Computed values

[RPBE + harmonic transition-state theory on rescaled rev-vdW-DF2 geometries and vibrations] inward diffusion of F at the Ni-terminated δ-Ni2Si(100) surface, axes b < a < c, the most weakly bound atom of an adsorbed layer of 9.6 F atoms/nm² (5 per cell), with the others left on the surface, from its most stable site on the surface to that up to 2.15 Å deep (remark: not checked against measurements; the layer reconstructs the surface, and other reconstructions may be lower; metastable, as a structure with another adatom moved lies lower; the saddle leads to a state with another adatom moved): log₁₀ rate constant (s⁻¹) at 200 °C = -16.6, log₁₀ rate constant (s⁻¹) at 300 °C = -11.4, log₁₀ rate constant (s⁻¹) at 400 °C = -7.8
[transition-state theory on r²SCAN+rVV10] CaMgSi2O6 (amorphous), reaction Si-O + HF → Si-F + H-O of one molecule with one Si-O bond, at one 1.6 Å bond chosen for a low-energy saddle point, where the Si under attack has 4 O neighbours and the leaving O has 1 Si and 2 Ca, its other bonds lying at 94° and 134° to this one (remark: not checked against measurements; a learned potential made the glass; other bonds change too; may be several orders of magnitude too high; the search is unsure in glasses with a metal; includes the molecule's move from another atom, where it may react more easily; rough, as the saddle's unstable mode wasn't resolved; the attacked bond doesn't fully break; no tunnelling or back reaction): log10(k/s⁻¹) at 25 °C, with the molecule already next to the bond = 1.9
[rev-vdW-DF2 + harmonic transition-state theory] inward hopping of Cl at the Cu (111) facet, 2.0 Cl nm⁻², incorporation from the most stable surface site into the most stable subsurface site (2.15–4.3 Å deep) (remark: not checked against measurements; a whole plane shifted sideways, so it may depend on the slab's size; the saddle leads to a state with a displaced host atom): log₁₀ rate constant (s⁻¹) at 200 °C = -38.8, log₁₀ rate constant (s⁻¹) at 300 °C = -29.9, log₁₀ rate constant (s⁻¹) at 400 °C = -23.7
[BEEF-vdW + harmonic transition-state theory on rescaled rev-vdW-DF2 geometries and vibrations] inward hopping of S at the Ru (0001) facet, 1.7 S nm⁻², incorporation from the most stable surface site into the most stable subsurface site (2.15–4.3 Å deep) (remark: not checked against measurements; the saddle leads to a state with a displaced host atom): log₁₀ rate constant (s⁻¹) at 200 °C = -56.3, log₁₀ rate constant (s⁻¹) at 300 °C = -44.3, log₁₀ rate constant (s⁻¹) at 400 °C = -35.9
[transition-state theory on r²SCAN+rVV10] Ta3N5 (amorphous), reaction Ta-N + H2 → Ta-H + H-N of one molecule with one Ta-N bond, at one 2.2 Å bond chosen for a low-lying TS, where the attacked Ta has 6 N neighbors and the leaving N has 4 Ta, at 96°, 98° and 160° to the bond (remark: not checked against measurements; a learned potential made the glass; the search is unsure in glasses with a metal; the attacked bond doesn't fully break; no tunnelling or back reaction): log10(k/s⁻¹) at 400 °C, with the molecule already next to the bond = 10.1, decadic logarithm of the rate in s⁻¹, normalised per bond, with the dissolved molecules in equilibrium with 1 bar of gas at 400 °C = -0.3, log10(k/s⁻¹) at 900 °C, with the molecule already next to the bond = 11.1, decadic logarithm of the rate in s⁻¹, normalised per bond, with the dissolved molecules in equilibrium with 1 bar of gas at 900 °C = 2.5
[transition-state theory on r²SCAN+rVV10] amorphous Al3O3N, reaction Al-O + NH3 → Al-NH2 + H-O of one molecule with one Al-O bond, at one 1.78 Å bond picked for a low transition state and for a low product, with the attacked Al bonded to 4 O and 1 N, and the leaving O to 3 Al at angles of 131° and 134° to the bond (remark: not checked against measurements; a learned potential made the glass; other bonds change too; the search is unsure in glasses with a metal; includes the molecule's move from another atom, where it may react more easily; the attacked bond doesn't fully break; no tunnelling or back reaction): log10(k/s⁻¹) at 400 °C, with the molecule already next to the bond = 8.7, log10(k/s⁻¹) at 900 °C, with the molecule already next to the bond = 10.7
[RPBE + harmonic transition-state theory on rescaled rev-vdW-DF2 geometries and vibrations] B migration toward the surface in the Al-terminated γ-TiAl(110) slab, indices of the four-atom cell, 1.5 B atoms/nm², from its most stable site up to 2.15 Å deep to that on the surface (remark: not checked against measurements): log₁₀ rate constant (s⁻¹) at 200 °C = -5.2, log₁₀ rate constant (s⁻¹) at 300 °C = -2.0, log₁₀ rate constant (s⁻¹) at 400 °C = 0.3
[BEEF-vdW + harmonic transition-state theory on rescaled rev-vdW-DF2 geometries and vibrations] diffusion of subsurface N toward the Ni/Si-terminated NiSi(010) surface, lattice parameters b < a < c, adsorbed N at 10.4 atoms/nm² (6 per cell), the weakest-bound one taken from its lowest-energy site up to 2.15 Å deep to its lowest-energy surface site, others left on the surface (remark: not checked against measurements; a host atom moved far off its site; metastable, as a structure with a displaced host atom lies lower; a lower route may have been missed; a lower minimum on the inner side makes the barrier from there higher; the saddle leads to a state with a displaced host atom): log₁₀ rate constant (s⁻¹) at 200 °C = 6.1, log₁₀ rate constant (s⁻¹) at 300 °C = 7.3, log₁₀ rate constant (s⁻¹) at 400 °C = 8.1
[BEEF-vdW + harmonic transition-state theory on rescaled rev-vdW-DF2 geometries and vibrations] outward diffusion of H at the Si/Ti-terminated C54-TiSi2(131) surface, axes a < b < c, the most weakly bound atom of an adsorbed layer of 9.5 H atoms/nm² (7 per cell), with the others left on the surface, from its most stable site up to 2.15 Å deep to that on the surface, no tunneling (remark: not checked against measurements): log₁₀ rate constant (s⁻¹) at 200 °C = 11.2, log₁₀ rate constant (s⁻¹) at 300 °C = 11.5, log₁₀ rate constant (s⁻¹) at 400 °C = 11.8
[r²SCAN+rVV10 + harmonic transition-state theory on rescaled rev-vdW-DF2 geometries and vibrations] outward diffusion of H at the Mo(111) surface, the most weakly bound atom of an adsorbed layer of 15.5 H atoms/nm² (8 per cell), with the others left on the surface, from its most stable site up to 2.15 Å deep to that on the surface, no tunneling (remark: not checked against measurements; a lower route may have been missed; rough, as the saddle is mainly a motion of other atoms): log₁₀ rate constant (s⁻¹) at 200 °C = 11.5, log₁₀ rate constant (s⁻¹) at 300 °C = 11.8, log₁₀ rate constant (s⁻¹) at 400 °C = 12.0
[rev-vdW-DF2 + harmonic transition-state theory] inward transport of atomic nitrogen at the NiSi2 (111) facet terminated by silicon, adsorbed nitrogen at 5.9 atoms per nm² (3 per cell), only the most loosely bound atom leaving the adlayer, from its most favorable surface site to its most favorable site at most 2.58 Å below the surface (remark: not checked against measurements; the layer reconstructs the surface, and other reconstructions may be lower; a whole plane shifted sideways, so it may depend on the slab's size; the saddle leads to a state with a displaced host atom): log₁₀ rate constant (s⁻¹) at 200 °C = -1.8, log₁₀ rate constant (s⁻¹) at 300 °C = 0.8, log₁₀ rate constant (s⁻¹) at 400 °C = 2.6
[r²SCAN+rVV10 + harmonic transition-state theory on rescaled rev-vdW-DF2 geometries and vibrations] N out-diffusion at Al-terminated Al3Ta(110), N_sub → N_ads between lowest-energy sites, starting depth ≤ 2.15 Å, weakest-bound of 3 adatoms per cell (4.3 nm⁻²), the rest coadsorbed (remark: not checked against measurements): log₁₀ rate constant (s⁻¹) at 200 °C = 0.8, log₁₀ rate constant (s⁻¹) at 300 °C = 2.9, log₁₀ rate constant (s⁻¹) at 400 °C = 4.5
[rev-vdW-DF2 + harmonic transition-state theory] near-surface diffusion of O deeper into Co/Si-terminated CoSi2(110), 1.2 O/nm², most stable surface site → most stable subsurface site within the top 2.15 Å (remark: not checked against measurements; a lower route may have been missed): log₁₀ rate constant (s⁻¹) at 200 °C = -21.5, log₁₀ rate constant (s⁻¹) at 300 °C = -15.5, log₁₀ rate constant (s⁻¹) at 400 °C = -11.3
[RPBE + harmonic transition-state theory on rescaled rev-vdW-DF2 geometries and vibrations] outward oxygen transport at the (100)-oriented tungsten surface, θ_O = 1.2 nm⁻², IS: lowest subsurface minimum at depth ≤ 2.15 Å, FS: lowest on-surface minimum (remark: the same calculation in rev-vdW-DF2 missed its lab check): log₁₀ rate constant (s⁻¹) at 200 °C = 6.2, log₁₀ rate constant (s⁻¹) at 300 °C = 7.3, log₁₀ rate constant (s⁻¹) at 400 °C = 8.0
[RPBE + harmonic transition-state theory on rescaled rev-vdW-DF2 geometries and vibrations] diffusion of subsurface O toward the Al/Ru-terminated RuAl(110) surface, 4 O adatoms per cell (5.3 per nm²), the least tightly bound one going from its lowest-energy absorbed state 2.15–4.3 Å deep to the lowest-energy one up to 2.15 Å deep, the rest staying on the surface (remark: not checked against measurements): log₁₀ rate constant (s⁻¹) at 200 °C = 1.9, log₁₀ rate constant (s⁻¹) at 300 °C = 3.9, log₁₀ rate constant (s⁻¹) at 400 °C = 5.2
[transition-state theory on r²SCAN+rVV10] Hf2Si2O5N2 (amorphous), reaction Hf-O + NH3 → Hf-NH2 + H-O of one molecule with one Hf-O bond, single representative site, Hf-O length 2.03 Å, attacked Hf coordination 5 O + 1 N, leaving O coordination 1 Si + 2 Hf, angles at O of 84 and 131 deg to the bond (remark: not checked against measurements; a learned potential made the glass; other bonds change too; the search is unsure in glasses with a metal; includes the molecule's move from another atom, where it may react more easily; the attacked bond doesn't fully break; no tunnelling or back reaction): log10(k/s⁻¹) at 400 °C, with the molecule already next to the bond = 0.7, log10(k/s⁻¹) at 900 °C, with the molecule already next to the bond = 6.0
[transition-state theory on r²SCAN+rVV10] SiN:H (Si-rich, amorphous, H content 13 at.%, model Si52N56H16), reaction Si-Si + H2 → Si-H + H-Si of one molecule with one Si-Si bond, one representative bond, r = 2.37 Å, attacked atom Si (neighbors H ×1, N ×2, Si ×1), leaving atom Si (neighbors N ×2, Si ×2, angles to the bond 105°/115°/124°) (remark: not checked against measurements; the glass is a bond-switching model; other bonds change too; may be several orders of magnitude too high; the highest of 2 saddles; rough, as the saddle's unstable mode wasn't resolved; a higher saddle may lie on the way; no tunnelling or back reaction): log10(k/s⁻¹) at 25 °C, with the molecule already next to the bond = 4.3, decadic logarithm of the rate in s⁻¹, normalised per bond, with the dissolved molecules in equilibrium with 1 bar of gas at 25 °C = -32.7